{"compound": "indium cluster (n = 3) on a bare TaC(100) substrate", "system": "lowest-lying isomer found, unreacted with the support", "method": "r2SCAN+rVV10", "remark": "this method missed its lab check", "cluster binding energy per atom vs. separated adatoms on the surface (positive = bound) [eV]": 0.29, "energy to remove one atom from the cluster as an isolated adatom [eV]": 0.34, "E_bind per atom, free-atom reference (positive = stable) [eV]": 2.76}
{"compound": "H-covered GaP(001)-2×2", "system": "reaction Si2H6(g) + H* → SiH3* + SiH4(g) (exchange with a surface group; the molecule's Si atom bonds to the surface group's H atom, and the rest of the molecule stays on the surface) at a surface P atom, one H on each dimer, 1.18 nm² cell", "method": "r2SCAN+rVV10", "remark": "its k-points omit Γ, so the gap may be too wide", "vacuum-aligned highest occupied eigenvalue of the initial slab [eV]": -5.05, "slab LUMO energy relative to vacuum before the reaction step [eV]": -3.16, "post-reaction HOMO level of the slab relative to E_vac (any gaseous by-product removed) [eV]": -4.86}
{"compound": "amorphous In-Ga mixed oxide with a molar In-to-Ga ratio of 1:2", "system": "O atom (bonded to 3 Ga at 1.89 to 1.96 Å), no defects, quench #8", "method": "HSE06 on r2SCAN geometries", "remark": "such values missed their lab check; a learned potential made the glass", "oxygen-17 quadrupolar coupling C_Q [MHz]": 4.29}
{"compound": "PZT 50/50", "space_group": "R3m, no. 160", "system": "Li_Zr", "method": "DD-RSH-CAM", "remark": "a lower state may be missing; a charge may not be stable", "(3+/2+) level relative to the valence band maximum [eV]": 0.43, "(3+/2+) level's depth below the conduction band minimum [eV]": 3.99, "(2+/+) level relative to the valence band maximum [eV]": 0.47, "(2+/+) level's depth below the conduction band minimum [eV]": 3.95}
{"compound": "β-gallium oxide", "space_group": "C2/m, no. 12", "system": "V_Ga–H_i center, on Ga bonded to 4 O at 1.84 Å on average, magnetization 2 μB per cell at charge 0 and 1 μB per cell at charge -1, not the lowest-energy form at charge 0", "method": "HISS", "remark": "one charge is never the lowest (negative U); the spin is unsure; such values missed their lab check", "emission FWHM at 0 K for electron capture in charge state 0 [eV]": 0.65}
{"compound": "reaction Mo(N(CH3)2)4(NH)* + H* → Mo(N(CH3)2)3(NH)* + HN(CH3)2* on Mo/N-terminated β-Mo2N(001)", "method": "r2SCAN+rVV10//rev-vdW-DF2", "remark": "the same calculation in rev-vdW-DF2 missed its lab check", "E_a relative to separately adsorbed reactants [eV]": 1.36}
{"compound": "F on Se's site in free-standing monolayer WSe2 (2H) under 4% biaxial tension", "method": "hybrid DFT (HSE06)", "remark": "a lower bound, as the guest's own compounds aren't counted; not checked against measurements", "E_f (q = 0, W-rich, μ_F from F2 gas) [eV]": -0.89, "E_f (q = 0, Se-rich, μ_F from F2 gas) [eV]": 0.01}
{"compound": "gallium nitride", "system": "Sn_Ga–F_i center, charge +1, spin 1/2, about C1 symmetry, nucleus: Sn with 4 N at 2.05 to 2.07 Å and 1 F at 2.23 Å, part of the defect, 4.08 Å from the atom with the most spin", "method": "hybrid DFT (HSE06)", "N↑ − N↓ in the atom's Voronoi cell [electrons]": 0.000, "atomic d spin population ρ_d (PAW sphere) [electrons]": 0.001}
{"compound": "non-crystalline In–Ga–Zn oxide with [In]:[Ga]:[Zn] = 1:3:6", "system": "O atom (bonded to 1 Ga and 3 Zn; 3.48 Å from the defect) at an O vacancy holding one H (charge -1; as H on metal; the missing O was bonded to 4 Zn; nearest metals Zn at 1.6 Å, Zn at 1.8 Å, Zn at 1.8 Å, Zn at 2.3 Å and Zn at 3.1 Å)", "method": "DFT (r2SCAN)", "remark": "not checked against measurements; a learned potential made the glass; metals trap two of the electrons, and in HSE06 such forms are almost never as stable as charge +1; without the cell's charged background, about 0.2 eV higher per unit of positive charge; with the core hole its sign may differ", "initial-state O 1s core-level binding energy shift relative to the O average in the defect-free film [eV]": 0.16, "O 1s binding energy shift in the initial-state approximation, relative to the same atom without the defect [eV]": -0.27}
{"compound": "AlN(0001) with a 3:4 ratio of adsorbed F to top-layer Al", "system": "C atom (in C2H5Zn; bonded to 2 H, C and Zn) of reacted ZnEt2 (split into C2H5Zn (on F) and C2H5 (on Al)), adsorbate coverage of 1.00 per nm²", "method": "PBEsol ΔSCF on r2SCAN+rVV10 geometries", "remark": "its lab check passed, but had no case like this; the slab has an unscreened polarization field; the slab's own field lowers the top's lines by roughly 0.55 eV against the substrate's; other products may be lower", "C 1s BE (vs. E_vac of the adsorbate-free surface, one-point calibration to experiment) [eV]": 289.17}
{"compound": "monoclinic hafnium oxide", "space_group": "P21/c, no. 14", "system": "S_O–H_i center, at the O site with 3 Hf neighbors (average distance 2.08 Å), spin moment 0 μB in the +3 charge state and 1 μB in the +2 charge state", "method": "HISS", "remark": "it has rearranged away from the named sites; one charge is never the lowest (negative U)", "mass-weighted atomic displacement between the relaxed +3 and +2 charge states [amu^½ Å]": 3.93, "largest single-atom relaxation between charge states +3 and +2 [angstrom]": 0.45}
{"compound": "CHCHCHC* + O* → CCHCHC* + OH* on Rh(100)", "method": "harmonic transition-state theory on optB88-vdW//rev-vdW-DF2", "remark": "the same calculation in rev-vdW-DF2 missed its lab check on barriers", "base-10 logarithm of the per-site forward rate constant in s⁻¹ at 200 °C and unit coverages": 4.5, "base-10 logarithm of the per-site forward rate constant in s⁻¹ at 300 °C and unit coverages": 6.0, "base-10 logarithm of the per-site forward rate constant in s⁻¹ at 400 °C and unit coverages": 7.0, "log10 of the backward rate constant in site⁻¹ s⁻¹ at 300 °C and unit coverages": 2.7}
{"compound": "adsorbate-free Cu(111)", "system": "N atom (in a molecule with no bond to the surface; bonded to H and 2 C) of intact adsorbed pyrrole, adsorbate coverage of 1.14 per nm²", "method": "r2SCAN+rVV10", "interatomic distance between bonded N and H atoms [angstrom]": 1.01, "interatomic distance between bonded N and C atoms [angstrom]": 1.37, "height along the surface normal, measured from the adsorbate-free slab's topmost heavy atom [angstrom]": 2.8}
{"compound": "titanium disilicide", "space_group": "Cmcm, no. 63", "system": "Cd_Si, most stable of the symmetry-inequivalent sites, chemical-potential limits from the pure elements or the onset of spontaneous vacancies, other compounds neglected", "method": "optB86b-vdW on r2SCAN geometries", "remark": "not checked against measurements", "defect formation energy of dissolved Cd, Ti-rich chemical potentials, bulk Cd reference [eV]": 0.38, "defect formation energy of dissolved Cd, Si-rich chemical potentials, bulk Cd reference [eV]": 1.22}
{"compound": "amorphous Ga-Zn mixed oxide with a molar Ga-to-Zn ratio of 1:5", "system": "Ga atom (bonded to 4 O; 3.60 Å from the defect) at an O vacancy (charge 0; the missing O was bonded to 2 Ga and 1 Zn; nearest metals Ga at 1.6 Å, Ga at 1.8 Å, Zn at 2.5 Å, Zn at 3.0 Å and Zn at 3.4 Å)", "method": "DFT (r2SCAN)", "remark": "such values missed their lab check; a learned potential made the glass", "nuclear quadrupole coupling constant C_Q of ⁷¹Ga [MHz]": -15.5, "EFG asymmetry parameter η": 0.36}
{"compound": "substitutional Si on the Ir site in amorphous Ir45Ta55", "system": "site average", "method": "DFT (r2SCAN)", "remark": "a learned potential made the glass", "QTAIM charge of Si [e]": -0.07, "V_B(Si) [Å3]": 14.0, "μ(Si) [μB]": 0, "first-neighbour distance of the Si atom [angstrom]": 2.46}